Computed values

BiSb$_2$GaSe$_6$, gallium-site cadmium in a sheet, 1 in 4
functional: r2SCAN meta-GGA
remark: doubtful
total magnetic moment per cell: 0.498 μB
largest single-site spin moment (m$_{max}$): 0.043 μB

TiIrGe [Pnma, orthorhombic], (0 1 0) surface, 5.9 Å film
functional: HSE06 hybrid DFT
DOS within ~0.2 eV of E$_F$: 0.467 states/eV per atom